Calculated properties

## α-cristobalite SiO₂(101) slab with 4.9 single Si–OH groups per square nanometer of surface, reaction O-H* + Si(OMe)4 + MeNH2 → O-Si(OMe)3* + MeOH + MeNH2 (first ligand exchange), simulation cell of area 1.63 nm²
transition-state theory on HSE06-D3(BJ)//r2SCAN+rVV10 with a ωB97M-V cluster correction results
remark: r2SCAN+rVV10 missed its lab check on barriers; the products lie above the transition state
log10 of the rate constant of crossing the barrier in s⁻¹ (from the adsorbed state, 100 °C): 5.4
log10 of the rate constant of crossing the barrier in s⁻¹ (from the adsorbed state, 200 °C): 6.8
log10 of the rate constant of crossing the barrier in s⁻¹ (from the adsorbed state, 300 °C): 7.6
log10 of the rate constant of crossing the barrier in s⁻¹ (from the adsorbed state, 400 °C): 8.2

## Si(111):H (1 H per top Si), etch step (*Si)GeF3 → *SiF + GeF2(g) (GeF2 leaving), in-plane cell area of 1.15 nm²
transition-state theory on r2SCAN+rVV10 results
remark: this method missed its lab check on barriers
log10 of the rate constant of crossing the barrier in s⁻¹ (25 °C): -6.0
log10 of the rate constant of crossing the barrier in s⁻¹ (250 °C): 2.2
log10 of the rate constant of crossing the barrier in s⁻¹ (600 °C): 6.6

## β-phase Si₃N₄(0001) at coverages of 6.0 NH₂ nm⁻² and 6.0 NH nm⁻², reaction Ta-N-H* + AlCl3 → Ta-N-AlCl2* + HCl (next cycle's ligand exchange; following N-H* + TaCl5 → N-TaCl4* + HCl and then N-TaCl4* + NH3 → N-TaCl3(NH2)* + HCl and then N-TaCl3(NH2)* + NH3 → N-TaCl2(NH2)2* + HCl and then N-TaCl2(NH2)2* + NH3 → N-TaCl(NH2)3* + HCl and then N-TaCl(NH2)3* + NH3 → N-Ta(NH2)4* + HCl; the grafted Ta is bonded to one NH of the surface), simulation cell of area 1.50 nm²
transition-state theory on rev-vdW-DF2//r2SCAN+rVV10 results
remark: r2SCAN+rVV10 missed its lab check on barriers; a higher saddle may lie on the way; a lower path may exist; the products lie above the transition state
log10 of the rate constant of crossing the barrier in s⁻¹ (from an intermediate, 100 °C): -2.9
log10 of the rate constant of crossing the barrier in s⁻¹ (from an intermediate, 200 °C): 0.4
log10 of the rate constant of crossing the barrier in s⁻¹ (from an intermediate, 300 °C): 2.6
log10 of the rate constant of crossing the barrier in s⁻¹ (from an intermediate, 400 °C): 4.1

## HfF4(100), ligand transfer F* + Ga(CH3)3 → CH3* + GaF(CH3)2, which hands CH3 to a top Hf atom (originally bonded to 6 F), 1.52 nm² cell
transition-state theory on HSE06-D3(BJ)//r2SCAN+rVV10 results
remark: r2SCAN+rVV10 missed its lab check on barriers; a lower path may exist; the products lie above the transition state
log10 of the rate constant of crossing the barrier in s⁻¹ (from the adsorbed state, 150 °C): 10.9
log10 of the rate constant of crossing the barrier in s⁻¹ (from the adsorbed state, 250 °C): 11.2
log10 of the rate constant of crossing the barrier in s⁻¹ (from the adsorbed state, 350 °C): 11.3

## Si0.5Ge0.5(100)-(2×1), with one Cl on each dimer atom, etch step (*Si)SiCl3 → *SiCl + SiCl2(g) (SiCl2 leaving; once the site has reacted with 2 Cl2), at the Si that starts bonded to Cl at 2.05, Cl at 2.05, Cl at 2.06 and Si at 2.46 Å, whose 2.06 Å bond breaks, whose 2.46 Å bond breaks, 1.22 nm² cell
transition-state theory on rev-vdW-DF2//r2SCAN+rVV10 results
remark: r2SCAN+rVV10 missed its lab check on barriers; includes the strain of a crowded layer; one random arrangement of the alloy; the products lie above the transition state
log10 of the rate constant of crossing the barrier in s⁻¹ (25 °C): 3.0
log10 of the rate constant of crossing the barrier in s⁻¹ (250 °C): 7.3
log10 of the rate constant of crossing the barrier in s⁻¹ (600 °C): 9.7

## hydroxylated monoclinic HfO2(-111), with 2.3 terminal OH and 2.3 bridging OH per nm², reaction CoCp(CO)2 → Co(C5H5)(CO)* + CO (neutral ligand's displacement), 1.31 nm² cell
transition-state theory on rev-vdW-DF2//r2SCAN+rVV10 results
remark: not checked against measurements; a spin crossing wasn't calculated; its electronic state is in doubt; the barrier may be largely the molecule's release from another site; the products lie above the transition state
log10 of the rate constant of crossing the barrier in s⁻¹ (from the adsorbed state, 300 °C): 1.2
log10 of the rate constant of crossing the barrier in s⁻¹ (from the adsorbed state, 400 °C): 3.1

## Ge(100)-(2×1), with one OH and one H on each dimer, and every OH on the same side of the row, reaction O-H* + AlMe2(OiPr) → O-AlMe(OiPr)* + CH4 (first ligand exchange), 1.28 nm² cell
transition-state theory on ωB97M-V//r2SCAN+rVV10 with a CCSD(T) cluster correction results
remark: r2SCAN+rVV10 missed its lab check on barriers
log10 of the rate constant of crossing the barrier in s⁻¹ (from the adsorbed state, 100 °C): -0.7
log10 of the rate constant of crossing the barrier in s⁻¹ (from the adsorbed state, 200 °C): 2.3
log10 of the rate constant of crossing the barrier in s⁻¹ (from the adsorbed state, 300 °C): 4.2
log10 of the rate constant of crossing the barrier in s⁻¹ (from the adsorbed state, 400 °C): 5.6

## (NH₂ + H)/AlN(101̄0) at a coverage of one NH₂ on each surface Al and one H on each surface N, reaction N-AlH2(NEtMe2)* + NH3 → N-AlH(NH2)(NEtMe2)* + H2 (co-reactant's ligand exchange; following N-H* + AlH3(NEtMe2) → N-AlH2(NEtMe2)* + H2; the grafted Al is bonded to one N and two NH2 of the surface), simulation cell of area 0.93 nm²
transition-state theory on r2SCAN+rVV10 results
remark: this method missed its lab check on barriers; a ligand had already left the adsorbed group, unlike in the equation; the reference surface relaxed to a lower form; the starting fragment isn't quite the equation's
log10 of the rate constant of crossing the barrier in s⁻¹ (from the adsorbed state, 300 °C): 6.4
log10 of the rate constant of crossing the barrier in s⁻¹ (from the adsorbed state, 400 °C): 7.2